Relaxed structures from a DFT study of Cl on S's site at the S core of the 30° Shockley partial in ZnS (F-43m)

They can include metastable forms and reference structures, such as a clean host or a free molecule. Learned potentials proposed many of the starting structures, and made any amorphous part.

The defect in the dipole's cell (ClS287Zn288, net moment 1 μB), relaxed in r2SCAN:
576
Lattice="20.4859 -18.6917 0.9476 19.2474 18.6917 -1.1336 0 0 15.2456" pbc="T T T"
Zn 12.667 9.683 -0.453
Zn 25.901 9.747 -0.532
S 25.892 12.064 -0.493
S 14.909 5.801 -0.395
S 21.553 5.831 -0.369
Zn 17.11 6.578 -0.362
Zn 23.736 6.628 -0.433
S 17.097 8.919 -0.394
S 23.71 8.951 -0.446
Zn 19.298 9.704 -0.393
S 12.686 12.038 -0.448
S 19.307 12.04 -0.372
Zn 14.903 12.802 -0.379
Zn 21.507 12.833 -0.406
Zn 21.617 3.502 -0.291
S 21.539 15.167 -0.337
Zn 17.167 15.938 -0.29
Zn 13.029 0.335 -0.054
Zn 19.608 0.385 -0.108
S 15.389 -3.519 0.147
Zn 17.564 -2.727 0.078
Zn 24.203 -2.737 0.102
S 28.749 -3.443 0.21
S 13.262 -6.651 0.347
Zn 28.738 -5.822 0.307
Zn 11.062 -2.78 0.346
Zn 8.859 -5.887 0.53
S 8.855 -3.576 0.589
S 35.435 -3.544 0.645
Zn 30.986 -2.767 0.562
Zn 4.491 -2.725 0.723
S 4.575 -0.386 0.844
S 37.768 -0.412 0.777
Zn 9.196 0.368 0.788
Zn 35.591 0.383 0.834
S 31.182 -0.4 0.862
Zn 2.405 0.412 0.918
S 35.745 2.714 1.002
Zn 4.848 3.511 1.116
Zn 31.463 3.592 1.139
S 31.444 5.893 1.193
S 9.326 2.642 1.256
S 29.248 2.871 1.349
Zn 7.139 6.566 1.293
Zn 29.249 0.625 1.361
S 11.559 5.75 1.424
Zn 27.025 6.677 1.354
S 27.011 8.988 1.365
Zn 24.789 12.827 1.423
Zn 11.595 3.371 1.481
Zn 24.889 3.537 1.543
S 18.241 5.819 1.549
S 24.851 5.856 1.47
Zn 13.767 6.544 1.5
Zn 20.434 6.6 1.537
S 13.773 8.899 1.459
S 20.407 8.932 1.511
Zn 15.981 9.68 1.509
Zn 22.602 9.719 1.467
S 16.003 12.025 1.525
S 22.594 12.049 1.495
Zn 18.21 12.813 1.539
S 16.12 2.706 1.608
S 22.731 2.718 1.622
Zn 18.309 3.484 1.63
S 18.257 15.153 1.606
Zn 20.463 15.956 1.581
S 20.718 -0.401 1.812
S 27.301 -0.391 1.775
Zn 16.317 0.376 1.811
Zn 22.885 0.391 1.786
S 14.163 -0.415 1.868
S 23.099 -15.949 2.043
S 18.683 -3.507 1.992
S 25.354 -3.492 2.03
Zn 14.274 -2.733 2.049
Zn 20.87 -2.731 1.974
Zn 18.702 -15.174 2.075
S 18.764 -12.843 2.136
S 25.387 -12.844 2.14
Zn 20.97 -12.054 2.111
S 20.989 -9.719 2.123
Zn 23.195 -8.944 2.132
S 16.554 -6.617 2.14
S 23.187 -6.603 2.088
Zn 18.745 -5.835 2.083
Zn 25.394 -5.841 2.129
Zn 27.566 -2.745 2.083
Zn 14.404 -12.044 2.221
S 27.63 -9.762 2.208
Zn 16.583 -8.94 2.166
S 29.847 -6.615 2.231
S 12.128 -3.583 2.236
S 14.389 -9.729 2.251
Zn 29.838 -8.98 2.288
Zn 12.158 -5.88 2.264
Zn 9.97 -8.944 2.394
S 9.95 -6.633 2.438
Zn 32.068 -5.872 2.401
S 32.101 -3.516 2.476
Zn 7.763 -2.94 2.508
S 5.537 -3.532 2.627
Zn 34.336 -2.764 2.554
Cl 7.735 -0.52 2.558
S 34.467 -0.419 2.725
Zn 38.881 0.393 2.685
S 1.327 -0.396 2.823
Zn 5.561 0.435 2.771
Zn 32.314 0.419 2.834
Zn 34.681 3.518 2.919
S 5.969 2.705 3.025
S 32.474 2.738 3.032
Zn 30.344 6.668 3.118
Zn 8.263 3.347 3.213
S 8.24 5.738 3.203
S 28.137 5.92 3.247
Zn 28.123 3.618 3.284
Zn 10.449 6.544 3.313
S 10.453 8.91 3.259
Zn 25.903 9.757 3.28
S 25.894 12.075 3.319
S 12.767 2.669 3.427
S 25.996 2.744 3.445
S 14.913 5.801 3.415
S 21.555 5.831 3.444
Zn 17.114 6.579 3.449
Zn 23.739 6.627 3.384
S 17.099 8.92 3.417
S 23.714 8.953 3.367
Zn 12.666 9.679 3.356
Zn 19.3 9.704 3.419
S 12.689 12.032 3.357
S 19.308 12.041 3.441
Zn 14.904 12.801 3.43
Zn 21.509 12.833 3.412
S 19.442 2.714 3.548
Zn 14.962 3.454 3.494
Zn 21.622 3.501 3.526
S 21.541 15.168 3.477
Zn 17.17 15.937 3.519
S 10.824 -0.488 3.679
S 17.437 -0.401 3.73
S 23.996 -0.403 3.702
Zn 12.942 0.313 3.729
Zn 19.607 0.385 3.709
Zn 26.142 0.434 3.652
Zn 22 -15.168 3.949
S 22 -3.505 3.892
Zn 17.563 -2.728 3.892
Zn 24.197 -2.735 3.916
S 19.789 -15.964 3.97
S 22.067 -12.833 4.013
Zn 17.677 -12.056 4.049
Zn 24.281 -12.057 4.036
S 24.307 -9.715 4.04
Zn 19.882 -8.944 4.029
S 19.861 -6.612 3.992
S 26.528 -6.601 4.044
Zn 15.443 -5.836 4.048
Zn 22.059 -5.84 3.987
S 15.387 -3.515 3.964
S 28.751 -3.444 4.023
S 15.477 -12.849 4.116
S 17.683 -9.728 4.067
Zn 26.525 -8.956 4.096
Zn 28.739 -5.815 4.118
Zn 11.027 -2.704 4.127
Zn 13.285 -8.955 4.168
S 13.261 -6.644 4.165
S 11.079 -9.712 4.286
Zn 8.852 -5.842 4.362
S 8.829 -3.524 4.438
S 35.44 -3.547 4.449
Zn 30.984 -2.714 4.383
Zn 4.496 -2.732 4.569
S 37.781 -0.413 4.579
Zn 35.607 0.381 4.628
S 4.601 -0.394 4.69
S 31.119 -0.373 4.692
Zn 2.423 0.406 4.739
S 35.751 2.712 4.808
Zn 4.845 3.513 4.925
Zn 31.429 3.581 4.962
S 31.445 5.891 5.006
Zn 7.134 6.585 5.077
S 9.416 2.645 5.158
S 29.231 2.872 5.162
S 11.582 5.797 5.239
Zn 27.023 6.688 5.162
S 27.012 8.999 5.175
Zn 24.805 12.852 5.241
Zn 11.623 3.441 5.299
S 24.855 5.852 5.284
Zn 13.791 6.567 5.311
Zn 20.438 6.604 5.349
S 13.782 8.917 5.27
S 20.413 8.937 5.323
Zn 15.989 9.691 5.32
Zn 22.608 9.729 5.28
S 16.006 12.034 5.337
S 22.606 12.058 5.308
S 16.121 2.71 5.421
S 22.739 2.718 5.438
Zn 18.311 3.485 5.442
Zn 24.905 3.527 5.367
S 18.244 5.822 5.361
Zn 18.213 12.818 5.351
S 18.258 15.157 5.418
Zn 20.464 15.958 5.397
Zn 9.792 0.287 5.521
S 20.722 -0.4 5.627
S 27.223 -0.413 5.553
Zn 16.299 0.377 5.611
Zn 22.893 0.391 5.603
S 14.135 -0.405 5.655
Zn 29.257 0.63 5.72
S 23.101 -15.952 5.848
S 18.685 -3.507 5.804
S 25.342 -3.505 5.84
Zn 20.871 -2.73 5.787
Zn 18.704 -15.176 5.882
S 18.766 -12.844 5.946
S 25.386 -12.839 5.937
Zn 20.971 -12.055 5.921
S 20.989 -9.721 5.933
Zn 23.194 -8.947 5.941
S 23.183 -6.609 5.898
Zn 18.747 -5.836 5.896
Zn 25.389 -5.847 5.937
Zn 14.263 -2.723 5.861
Zn 27.547 -2.73 5.878
Zn 14.401 -12.046 6.033
S 27.628 -9.749 6.009
Zn 16.585 -8.941 5.978
S 16.557 -6.618 5.95
S 29.85 -6.612 6.041
S 12.102 -3.544 6.021
S 14.391 -9.73 6.061
Zn 29.839 -8.975 6.098
Zn 12.152 -5.849 6.069
Zn 9.97 -8.933 6.203
S 9.952 -6.62 6.247
Zn 32.073 -5.876 6.205
S 32.118 -3.527 6.27
Zn 34.35 -2.767 6.36
Zn 7.759 -2.694 6.377
S 5.568 -3.516 6.452
S 34.516 -0.428 6.523
Zn 38.879 0.393 6.494
S 1.324 -0.393 6.633
S 7.828 -0.397 6.6
Zn 5.717 0.446 6.595
Zn 32.355 0.371 6.588
Zn 34.678 3.511 6.723
S 32.485 2.71 6.83
S 5.956 2.766 6.833
Zn 30.347 6.678 6.922
Zn 8.23 3.471 6.977
S 8.231 5.824 7.003
Zn 28.151 3.661 7.082
S 28.135 5.955 7.062
Zn 10.457 6.566 7.131
S 10.459 8.928 7.073
Zn 25.905 9.76 7.095
S 25.898 12.077 7.134
S 12.79 2.7 7.245
S 14.921 5.817 7.23
Zn 23.742 6.63 7.193
S 17.104 8.928 7.229
S 23.716 8.956 7.179
Zn 12.672 9.687 7.169
Zn 19.305 9.711 7.23
S 12.692 12.038 7.17
Zn 14.906 12.805 7.244
Zn 21.515 12.842 7.222
S 26.025 2.734 7.262
Zn 14.986 3.476 7.314
Zn 21.622 3.502 7.336
S 21.557 5.833 7.255
Zn 17.122 6.588 7.262
S 19.313 12.047 7.252
S 21.548 15.175 7.29
Zn 17.172 15.94 7.333
S 19.442 2.715 7.36
S 10.921 -0.439 7.545
S 17.43 -0.398 7.531
S 23.998 -0.403 7.529
Zn 19.603 0.386 7.517
Zn 26.155 0.398 7.476
Zn 13.054 0.379 7.574
S 22.002 -3.505 7.705
Zn 17.561 -2.725 7.7
Zn 24.199 -2.733 7.726
S 19.789 -15.963 7.78
Zn 22.001 -15.168 7.757
S 22.071 -12.831 7.821
Zn 24.286 -12.056 7.842
S 24.31 -9.713 7.85
Zn 19.884 -8.944 7.84
S 19.864 -6.613 7.803
Zn 22.062 -5.839 7.798
S 15.384 -3.512 7.766
S 28.762 -3.431 7.82
S 15.481 -12.854 7.924
Zn 17.679 -12.058 7.859
S 17.686 -9.729 7.877
Zn 26.526 -8.951 7.905
S 26.532 -6.595 7.853
Zn 15.443 -5.833 7.855
Zn 28.741 -5.803 7.924
Zn 11.012 -2.723 7.94
Zn 13.287 -8.946 7.972
S 13.261 -6.635 7.962
S 11.082 -9.702 8.094
Zn 8.855 -5.838 8.172
S 8.836 -3.53 8.246
Zn 31.011 -2.757 8.178
S 35.441 -3.544 8.266
Zn 29.25 0.627 8.346
Zn 4.503 -2.704 8.371
S 37.783 -0.411 8.395
Zn 35.607 0.38 8.446
S 4.586 -0.369 8.477
S 31.283 -0.434 8.516
Zn 2.42 0.415 8.548
S 35.752 2.713 8.619
Zn 9.042 0.329 8.655
Zn 4.835 3.528 8.735
Zn 31.45 3.581 8.741
S 31.452 5.891 8.807
S 9.328 2.678 8.897
Zn 7.124 6.607 8.898
S 29.26 2.86 8.959
S 11.565 5.766 9.05
Zn 27.024 6.69 8.981
S 27.013 8.999 8.993
Zn 11.584 3.386 9.111
Zn 24.906 3.529 9.149
S 24.855 5.854 9.095
Zn 13.772 6.553 9.124
S 13.778 8.907 9.083
S 20.414 8.94 9.134
Zn 15.985 9.686 9.132
Zn 22.609 9.732 9.09
S 16.006 12.03 9.149
S 22.608 12.06 9.119
Zn 24.805 12.861 9.05
S 16.129 2.712 9.237
S 22.741 2.72 9.249
S 18.246 5.825 9.174
Zn 20.44 6.607 9.159
Zn 18.213 12.818 9.162
S 18.259 15.157 9.231
Zn 20.466 15.961 9.206
Zn 18.316 3.489 9.256
S 20.722 -0.399 9.438
S 27.385 -0.35 9.379
Zn 16.318 0.379 9.429
Zn 22.891 0.393 9.417
S 14.16 -0.404 9.486
S 18.685 -3.505 9.612
S 25.369 -3.481 9.646
Zn 20.872 -2.729 9.597
S 23.092 -15.942 9.661
Zn 18.706 -15.175 9.692
Zn 20.975 -12.053 9.731
S 20.994 -9.717 9.745
S 23.194 -6.599 9.71
Zn 18.748 -5.834 9.705
Zn 25.401 -5.828 9.745
Zn 14.263 -2.728 9.667
Zn 27.573 -2.683 9.669
S 18.77 -12.842 9.757
S 25.381 -12.824 9.754
Zn 14.407 -12.044 9.837
S 27.626 -9.73 9.825
Zn 16.587 -8.939 9.786
Zn 23.201 -8.94 9.752
S 16.558 -6.616 9.758
S 12.109 -3.55 9.826
S 14.394 -9.729 9.865
Zn 29.839 -8.967 9.911
S 29.849 -6.604 9.851
Zn 12.155 -5.849 9.872
Zn 9.972 -8.935 10.013
Zn 32.076 -5.884 10.022
S 9.956 -6.626 10.057
S 32.12 -3.535 10.094
Zn 34.348 -2.764 10.176
Zn 7.78 -2.709 10.184
S 5.572 -3.51 10.257
Zn 38.879 0.395 10.309
S 1.322 -0.391 10.445
S 7.798 -0.404 10.429
S 34.511 -0.421 10.353
Zn 5.675 0.417 10.402
Zn 32.362 0.424 10.41
Zn 34.693 3.521 10.535
S 5.93 2.749 10.643
S 32.489 2.739 10.641
Zn 30.349 6.664 10.722
Zn 8.195 3.454 10.776
S 8.223 5.814 10.812
Zn 28.14 3.613 10.853
S 28.143 5.915 10.869
Zn 10.45 6.557 10.937
S 10.456 8.922 10.882
Zn 25.902 9.759 10.907
S 25.895 12.073 10.944
S 12.771 2.673 11.048
S 14.913 5.806 11.04
Zn 23.74 6.629 11.002
S 17.1 8.923 11.04
S 23.714 8.954 10.99
Zn 12.669 9.681 10.982
Zn 19.301 9.708 11.041
S 12.691 12.033 10.987
Zn 21.512 12.84 11.031
S 26.012 2.747 11.07
Zn 14.964 3.461 11.12
Zn 21.623 3.505 11.145
S 21.556 5.834 11.067
Zn 17.114 6.583 11.072
S 19.311 12.045 11.064
Zn 14.906 12.802 11.055
S 21.546 15.173 11.101
Zn 17.171 15.938 11.144
Zn 26.185 0.432 11.229
S 19.445 2.716 11.173
S 10.926 -0.53 11.29
S 17.442 -0.399 11.346
S 24.036 -0.397 11.329
Zn 19.61 0.388 11.331
Zn 12.992 0.337 11.396
S 22.011 -3.499 11.514
Zn 17.562 -2.727 11.51
Zn 24.21 -2.732 11.528
S 19.786 -15.961 11.594
Zn 21.997 -15.164 11.57
S 22.069 -12.827 11.636
S 19.867 -6.608 11.614
Zn 22.066 -5.835 11.608
S 15.387 -3.516 11.575
S 28.752 -3.432 11.631
S 15.483 -12.846 11.735
Zn 17.684 -12.053 11.669
Zn 24.283 -12.05 11.659
S 17.688 -9.725 11.688
S 24.309 -9.707 11.665
Zn 19.887 -8.941 11.651
Zn 26.524 -8.944 11.722
S 26.53 -6.588 11.667
Zn 15.443 -5.836 11.664
Zn 28.74 -5.807 11.735
Zn 13.287 -8.957 11.777
S 13.264 -6.647 11.765
Zn 11.034 -2.726 11.788
S 11.083 -9.718 11.9
Zn 8.854 -5.85 11.979
Zn 30.989 -2.769 11.986
S 8.844 -3.548 12.058
S 35.44 -3.546 12.079
Zn 4.503 -2.712 12.174
S 37.782 -0.412 12.21
S 4.573 -0.378 12.303
S 31.2 -0.405 12.293
Zn 35.611 0.385 12.265
Zn 9.141 0.319 12.384
Zn 2.41 0.414 12.362
S 35.752 2.716 12.435
Zn 4.828 3.523 12.544
Zn 31.468 3.594 12.557
S 31.446 5.895 12.622
Zn 29.254 0.623 12.701
S 9.33 2.674 12.688
Zn 7.124 6.6 12.71
S 29.254 2.869 12.773
Zn 27.027 6.673 12.782
S 27.012 8.983 12.799
Zn 11.581 3.385 12.908
S 11.564 5.763 12.858
S 24.854 5.853 12.905
Zn 13.771 6.55 12.934
S 13.776 8.904 12.896
S 20.41 8.938 12.945
Zn 15.983 9.683 12.943
Zn 22.605 9.73 12.9
S 22.607 12.06 12.929
Zn 24.805 12.857 12.858
S 16.121 2.708 13.044
Zn 24.897 3.533 12.967
S 18.241 5.823 12.984
Zn 20.434 6.605 12.97
S 16.003 12.028 12.962
Zn 18.209 12.815 12.973
S 18.254 15.154 13.043
Zn 20.46 15.957 13.013
S 22.738 2.718 13.058
Zn 18.309 3.488 13.064
S 20.733 -0.398 13.247
S 27.317 -0.385 13.207
Zn 16.322 0.376 13.238
Zn 22.905 0.392 13.217
S 14.174 -0.416 13.291
S 18.687 -3.504 13.424
Zn 20.875 -2.729 13.406
S 23.085 -15.944 13.475
Zn 18.708 -15.173 13.508
Zn 20.975 -12.052 13.546
S 23.19 -6.601 13.523
Zn 18.747 -5.833 13.516
S 25.36 -3.488 13.462
Zn 14.269 -2.735 13.481
Zn 27.572 -2.74 13.501
S 18.769 -12.841 13.571
S 25.38 -12.828 13.568
Zn 14.407 -12.042 13.649
S 20.992 -9.716 13.558
S 27.626 -9.736 13.638
Zn 16.585 -8.939 13.597
Zn 23.199 -8.942 13.568
S 16.555 -6.616 13.57
Zn 25.397 -5.839 13.563
S 12.13 -3.596 13.647
S 14.39 -9.728 13.679
Zn 29.839 -8.973 13.721
S 29.848 -6.607 13.662
Zn 12.165 -5.887 13.684
Zn 9.973 -8.957 13.82
Zn 32.072 -5.878 13.833
S 9.96 -6.649 13.859
S 32.109 -3.521 13.902
Zn 34.345 -2.767 13.987
Zn 7.786 -2.708 13.97
S 5.578 -3.51 14.064
Zn 38.87 0.395 14.126
S 7.836 -0.393 14.177
S 34.486 -0.421 14.158
Zn 5.702 0.418 14.194
Zn 32.345 0.424 14.221
S 1.312 -0.395 14.258
Zn 34.691 3.522 14.35
S 5.936 2.744 14.451
S 32.481 2.738 14.456
Zn 30.349 6.668 14.544
Zn 8.199 3.448 14.571
S 8.228 5.803 14.624
Zn 28.124 3.624 14.694
S 28.142 5.918 14.681
Zn 10.454 6.551 14.746
S 10.455 8.917 14.693
S 12.766 2.665 14.853
S 26.005 2.744 14.883
Zn 14.961 3.456 14.929
S 19.44 2.714 14.98
S 10.984 -0.584 15.111
S 24.018 -0.402 15.143
Zn 26.156 0.434 15.088
S 17.438 -0.4 15.162
S 22.006 -3.501 15.327
S 19.786 -15.962 15.409
Zn 21.999 -15.166 15.387
S 19.863 -6.61 15.426
Zn 22.061 -5.837 15.421
S 15.478 -12.846 15.549
S 22.069 -12.83 15.451
Zn 17.679 -12.054 15.482
Zn 24.286 -12.06 15.476
S 17.683 -9.725 15.501
S 24.309 -9.716 15.479
Zn 26.526 -8.96 15.54
Zn 19.883 -8.942 15.462
S 26.528 -6.601 15.482
Zn 15.442 -5.838 15.48
Zn 13.287 -8.96 15.597
S 11.079 -9.715 15.719
